Computed values

compound	space group	method	bulk modulus K [GPa]
YRhAl5	P4/mmm	DFT-PBEsol	101
monoclinic HfTi5V2N4 (hafnium titanium vanadium nitride)	Pm, no. 6	DFT-HSE06	235
hexagonal Y3MnAl3Si2 (yttrium manganese aluminum silicide)	P-62m, no. 189	SevenNet-0 (machine-learned potential)	71
hexagonal CaNiSi2 (calcium nickel silicide)	P63/mmc, no. 194	SevenNet-0 (machine-learned potential)	72
rhombohedral intermetallic LaY2Ga6	R-3m, no. 166	SevenNet-0 (machine-learned potential)	72
orthorhombic intermetallic Rh3Ni	Pmmm, no. 47	DFT-r2SCAN	268
rhombohedral AlIn5AsP5	R3, no. 146	PET-OMAD-S (machine-learned potential)	65
Ag2CdSnS3Se	Cm	DFT-PBEsol	59
cubic Hg3PbTe4 (mercury lead telluride)	Pm-3m, no. 221	PET-OMat-S (machine-learned potential)	42
monoclinic Ti6N5 (titanium nitride)	C2/m, no. 12	PET-MAD-S 1.6 (machine-learned potential)	221
rhombohedral Sc2BiS (scandium bismuth sulfide)	R-3m, no. 166	MACE-MPA-0 (machine-learned potential)	76
rhombohedral V3CrSe8 (vanadium chromium selenide)	R-3m, no. 166	rVV10	35
orthorhombic Ba3CaS4 (barium calcium sulfide)	Cmmm, no. 65	DFT-r2SCAN	47
monoclinic Zr2Ti2C3 (zirconium titanium carbide)	C2/m, no. 12	DFT-PBEsol	188
tetragonal intermetallic Sc4WRu5	P4/mmm, no. 123	DFT-PBEsol	176
orthorhombic HfW2RuO8 (hafnium tungsten ruthenium oxide)	Cmm2, no. 35	PET-OMAD-S (machine-learned potential)	242